r²SCAN+U gives Pb$_{2}$MnUO$_{6}$ [R3] a ρ of 9.07 g/cm³. GGA-PBEsol predicts that Sc$_{2}$Nb$_{2}$VIn [P4/mmm] has an enthalpy of formation of -0.09 eV/atom. r²SCAN predicts that PtAuInBi [P$\bar{6}$m2] has a ρ$_{0λ}$ of 14.2 10⁻¹⁶ Ω m², a ρλ along the best axis of 11.3 10⁻¹⁶ Ω m², a ρ$_{0λ}$ along the worst transport axis of 29.4 10⁻¹⁶ Ω m² and a transport spin polarisation P$_{t}$ (negative for minority spin) of 0.00 %. r²SCAN predicts that AgCuO$_{2}$ [C2/m] has a magnetization M of 0.00 Bohr magnetons per atom. r²SCAN gives Hf$_{3}$CoRh$_{2}$Bi$_{3}$(114) surface [I$\bar{4}$m2] (spin-restricted) a specific surface energy of 1.58 J m⁻². r²SCAN predicts that ZrTiTe$_{3}$ [R$\bar{3}$] has an enthalpy of formation of -0.94 eV/atom. r²SCAN predicts that Zn$_{8}$Si$_{18}$O$_{41}$(BO$_{3}$)$_{2}$(110) surface [C2] (remark: may be polar) has a specific surface energy of 1.65 J m⁻². r²SCAN predicts that BaLa4Si3O13 [P63] (plane: (0 0 1), along: 1 0 0) has a τ$_{ideal}$ of 6.3 GPa and a shear strain at peak stress of 15 %. r²SCAN predicts that Ru$_{2}$SiS$_{4}$(110) surface [Fd$\bar{3}$m] has a specific surface energy of 0.94 J m⁻². r²SCAN+rVV10 predicts that MgAl(BO$_{3}$)(CO$_{3}$) [R3] has a magnetization M of 0.00 Bohr magnetons per atom. r²SCAN predicts that Mg$_{3}$Ga$_{2}$SiO$_{8}$ [P4$_{3}$32] (temperature: 300) has a largest principal value of the r2SCAN BTE lattice thermal conductivity tensor at 300 K of 29.48 W/mK, an average LTC at 300 K excluding isotope scattering, from r2SCAN Boltzmann transport calculations of 29.99 W/mK, a 4-phonon to total scattering rate ratio for heat-carrying modes (phonon BTE, r2SCAN, 300 K) of 2.1 %, a mean free path above which phonons carry half of the heat at 300 K (Boltzmann transport, r²SCAN) of 168.6 nm, a BTE-calculated LTC along the a axis at 300 K using r2SCAN of 29.48 W/mK and a lattice thermal cond. κ$_{latt}$ ∥ b (T = 300 K, r2SCAN, Boltzmann eq.) of 29.48 W/mK. r²SCAN+rVV10 gives the (312) surface of MgBe4TeSe4 [I-4] a specific surface energy of 0.63 J m⁻².